InGa3PAs3 in P1, triclinic, Pb-for-Ga substitution (next to 3 As and 1 P), sublattice concentration 1/12 by DFT-PBEsol (remark: doubtful) => substitution energy 1.5 eV
Ta2Ni3Zn in P63/mmc, hexagonal, Mo-for-Ta substitution, sublattice concentration 1/12 by DFT-r2SCAN => substitution energy 0.4 eV
Ga3VO7 in R3m, Ge substituting for Ga, 1 in 9 by DFT-PBEsol => substitution energy 1.9 eV
Cs2TaSI5 in I4mm, tetragonal, P-for-S substitution, sublattice concentration 1/4 by DFT-HSE06 (remark: doubtful: it includes the strain energy of another functional's geometry) => substitution energy 2.9 eV
perovskite strontium ferrate(IV), Sb-for-Fe substitution, sublattice concentration 1/7 by r2SCAN+rVV10 => substitution energy -0.6 eV
MgSc2Au4Al in R-3m, Sn substituting for Mg, 1 in 4 by BEEF-vdW (remark: doubtful: it includes the strain energy of another functional's geometry) => substitution energy 0.5 eV
In7AlAs8 in I-4m2, Cd substituting for In (site 2 of 2), 1 in 14 by DFT-HSE06 (remark: doubtful: it includes the strain energy of another functional's geometry) => substitution energy 1.2 eV
GaAl5 in P-3m1, trigonal, Pb-for-Ga substitution, sublattice concentration 1/4 by MACE-MPA-0 (machine-learned potential) => substitution energy 1.2 eV
Mg2HgSe3 in Cc, monoclinic, Cd-for-Hg substitution, sublattice concentration 1/6 by DFT-HSE06 => substitution energy -0.9 eV
Sn6Ge3Si5 in Cm, monoclinic, Al-for-Sn substitution (site 3 of 6), sublattice concentration 1/18 by PET-OMAD-S+D3(BJ) (machine-learned potential) => substitution energy 0.2 eV
SbSeCl, N-for-Se substitution in a sheet, sublattice concentration 1/10 by DFT-r2SCAN (remark: doubtful: it includes the strain energy of another functional's geometry) => substitution energy 2.2 eV
HfTa5C6 in C2/m, monoclinic, Sn-for-Ta substitution (site 3 of 3), sublattice concentration 1/15 by SevenNet-l3i5 (machine-learned potential) => substitution energy 5.1 eV
Ag2HgGeSe3Te in Cm, Cu substituting for Ag, 1 in 8 by DFT-PBEsol => substitution energy -0.2 eV
ZrCu4Al in F-43m, cubic, Si-for-Al substitution, sublattice concentration 1/4 by PET-OMAD-S (machine-learned potential) => substitution energy 0.8 eV
beta-B3Si, Pd-for-B substitution (site 2 of 4), sublattice concentration 1/24 by MACE-MPA-0 (machine-learned potential) => substitution energy 2.0 eV
ordered CdS0.125Se0.875 in P3m1, trigonal, In-for-Cd substitution (site 7 of 8), sublattice concentration 1/24 by PET-OMat-S (machine-learned potential) => substitution energy 0.5 eV
Ag2ZnGeS4 in Pmn21, orthorhombic, Hg-for-Zn substitution, sublattice concentration 1/4 by DFT-r2SCAN => substitution energy 1.5 eV
AlB2-type niobium diboride in P6/mmm, hexagonal, La-for-Nb substitution, sublattice concentration 1/8 by r2SCAN+SOC (remark: doubtful) => substitution energy 3.4 eV
BaAg2Sb2 in Cmme, orthorhombic, Ca-for-Ba substitution, sublattice concentration 1/6 by DFT-r2SCAN => substitution energy 1.0 eV
Sr2Pt3Sn in R-3m, rhombohedral, K-for-Sr substitution, sublattice concentration 1/8 by MACE-MPA-0 (machine-learned potential) => substitution energy 1.2 eV
LaLuCu2O2Se2 in P4mm, tetragonal, P-for-O substitution, sublattice concentration 1/8 by DFT-PBEsol => substitution energy 7.6 eV
Mg2Mo3O8 in P63mc, hexagonal, Ag-for-Mg substitution (6-fold site), sublattice concentration 1/4 by r2SCAN+rVV10 (remark: doubtful: it includes the strain energy of another functional's geometry) => substitution energy 5.9 eV
orthorhombic strontium tin oxide in Pnma, orthorhombic, Lu-for-Sr substitution, sublattice concentration 1/8 by MACE-MPA-0 (machine-learned potential) => substitution energy -1.4 eV
MgB4 in Pnma, Cd substituting for B (4-fold site), 1 in 32 by MACE-MPA-0 (machine-learned potential) => substitution energy 4.2 eV
MgZnRhO4 in Imma, orthorhombic, B-for-Zn substitution, sublattice concentration 1/4 by MACE-MPA-0 (machine-learned potential) => substitution energy -1.9 eV
Sr2Pt4CuAl3 in P-4m2, tetragonal, Ni-for-Cu substitution, sublattice concentration 1/4 by rev-vdW-DF2 (remark: doubtful: it includes the strain energy of another functional's geometry) => substitution energy 0.3 eV
fct CoPt, Si-for-Pt substitution, sublattice concentration 1/16 by r2SCAN+rVV10 => substitution energy -0.2 eV
fergusonite yttrium orthoniobate in C2/c, monoclinic, Mo-for-Y substitution, sublattice concentration 1/4 by DFT-r2SCAN => substitution energy 7.3 eV
ordered Cd0.2Hg0.8Te in Cm, monoclinic, Al-for-Hg substitution (site 2 of 2), sublattice concentration 1/12 by GAM (remark: doubtful: it includes the strain energy of another functional's geometry) => substitution energy 0.6 eV
Ti3GaC in R-3m, rhombohedral, Al-for-Ga substitution, sublattice concentration 1/7 by r2SCAN+SOC (remark: doubtful: it includes the strain energy of another functional's geometry) => substitution energy 0.2 eV
PdAu2In in I-4m2, tetragonal, Mg-for-In substitution, sublattice concentration 1/8 by BLYP (remark: doubtful: it includes the strain energy of another functional's geometry) => substitution energy -1.5 eV
ordered Zr0.6Ti0.4S2 in P-1, triclinic, N-for-S substitution (site 3 of 5), sublattice concentration 1/20 by HSE06+D3(BJ) (remark: doubtful: it includes the strain energy of another functional's geometry) => substitution energy 2.0 eV